According to r2SCAN, FeGa₃ (iron trigallide) in P4₂/mnm has a thermal pressure at 300 K (a) of 3.3 MPa/K, a thermal pressure at 300 K (b) of 3.3 MPa/K and a thermal pressure at 300 K (c) of 2.7 MPa/K.